First-principles data

Pb2HfS4 in Pbam / r2SCAN+SOC / r2SCAN gap with the coupling 1.24 eV
PH4Cl in P4/nmm / r2SCAN+rVV10 / calculated least direct gap 4.97 eV
Cs2GeSe3 in C2/m / r2SCAN+rVV10 shifted to the HSE06 gap / refractive index at 589 nm (along b) 2.08 / refractive index at 589 nm (at 14° from a) 2.22 / refractive index at 589 nm (at 47° from c) 2.26
Cu2AlCrO4 in P-3m1 / r2SCAN+U shifted to the HSE06 gap / refractive index at 589 nm (across c) 2.47 / refractive index at 589 nm (along c) 2.19
TaMoPt2 in P4/mmm / r2SCAN meta-GGA / interband ε2 (0.5 eV) 38 / interband ε2 (0.75 eV) 36 / interband ε2 (1 eV) 36 / interband ε2 (1.25 eV) 45 / interband ε2 (1.5 eV) 39 / interband ε2 (2 eV) 34
KCeAlS4 in P21/m / r2SCAN+rVV10 / distance to the next valence band 0.47 eV
Ti3MnNi2Ga3 in P-62m / r2SCAN meta-GGA / formation energy -0.37 eV per atom
Sr3Ga2(SeO3)6 in R-3c / r2SCAN meta-GGA / shear modulus 28.9 GPa / Young's modulus 74.1 GPa / Poisson ratio 0.28 / density 4.46 g/cm³ / hydrostatic bulk modulus 54.0 GPa / universal anisotropy index 0.82
RbLiTb2S4 in Cmcm / r2SCAN meta-GGA / electron mass (along a) 0.29 m_e / electron mass (along b) 0.79 m_e / electron mass (along c) 1.8 m_e
Th2Os2Ge2C in C2/m / r2SCAN meta-GGA / volume 18.9 Å³ per atom
NbVW4 in P4/mmm / r2SCAN meta-GGA / plasma frequency 6.56 eV / rms Fermi velocity 8.49 ×10⁵ m/s / resistivity times mean free path 10.1 ×10⁻¹⁶ Ω m² / lowest plasma frequency 5.88 eV / highest plasma frequency 6.88 eV / resistivity times mean free path along best axis 9.17 ×10⁻¹⁶ Ω m²
La2TiN3H in Immm / r2SCAN meta-GGA / hole mass (along c) 0.49 m_e / hole mass (along b) 0.53 m_e / hole mass (along a) 1.4 m_e